At the GGA-PBEsol level, S substituting for N (next to 6 Hf) in Hf3NbN4 (Pm-3m) (1 in 16) shows a density of states within about 0.4 eV of the Fermi energy of 0.383 states/eV per atom.

According to GGA-PBE, TaNb₂N₃ (No. 189) has a density of states within about 0.4 eV of the Fermi energy of 0.095 states/eV per atom.

According to TPSS, a nitrogen-for-carbon substitution (N_C) (site 1 of 4) in ZrTa₇C₈ (No. 10) (6.25% N doping) has a density of states within about 0.4 eV of the Fermi energy of 0.295 states/eV per atom.

At the r²SCAN level, VNb₂CN₂ (No. 187) shows a density of states within about 0.4 eV of the Fermi energy of 0.412 states/eV per atom.

According to r²SCAN, a neutral vanadium-on-tungsten antisite defect (site 2 of 3) in W₃VS₈ (No. 25) (supercell of 24 atoms) (remark: doubtful) has a density of states within about 0.4 eV of the Fermi energy of 0.335 states/eV per atom.

According to PW91, A15 Nb3Al (Pm-3n) has a density of states within about 0.4 eV of the Fermi energy of 1.319 states/eV per atom.

At the LDA level, SnSiTe (No. 129) shows a density of states within about 0.4 eV of the Fermi energy of 0.406 states/eV per atom.

At the GGA-PBEsol level, a neutral gallium-on-aluminum antisite defect (Ga_Al) (next to 10 Al and 2 Ga) in GaAl₆ (No. 12) (supercell of 35 atoms) shows a density of states within about 0.4 eV of the Fermi energy of 0.391 states/eV per atom.

According to PBE+D3(BJ), BeGePAs (No. 160) has a density of states within about 0.4 eV of the Fermi energy of 0.089 states/eV per atom.

According to vdW-DF-C09, SrSi₂ (No. 166) has a density of states within about 0.4 eV of the Fermi energy of 0.213 states/eV per atom.

According to r²SCAN, a neutral niobium vacancy (V_Nb) (site 1 of 2) in ordered Ta₀.₂₅Nb₀.₇₅N (No. 44) (supercell of 32 atoms) has a density of states within about 0.4 eV of the Fermi energy of 0.254 states/eV per atom.

At the GGA-PBEsol level, a neutral aluminum vacancy (V_Al) in Pt₅AlP (No. 123) (supercell of 28 atoms) (remark: doubtful) shows a density of states within about 0.4 eV of the Fermi energy of 0.349 states/eV per atom.

According to r²SCAN, NbAs₂ (No. 139) has a density of states within about 0.4 eV of the Fermi energy of 0.456 states/eV per atom.

According to LDA, Ga₃PAsSb (No. 156) has a density of states within about 0.4 eV of the Fermi energy of 0.053 states/eV per atom.

According to r²SCAN, an antimony-for-arsenic substitution (Sb_As) in CeMg2Si2-type BaPd₂As₂ (8.33% Sb doping) has a density of states within about 0.4 eV of the Fermi energy of 0.467 states/eV per atom.

At the BLYP level, a neutral germanium vacancy (V_Ge) (site 2 of 2) in Si₂CGe (No. 156) (supercell of 32 atoms) shows a density of states within about 0.4 eV of the Fermi energy of 0.146 states/eV per atom.